Calculated properties

When barium iron rhodium phosphide (BaFeRhP$_{2}$) in I$\bar{4}$m2, No. 119 is calculated with MACE-MPA-0 (machine-learned potential), the cell volume per atom is 19.3 Å3/atom.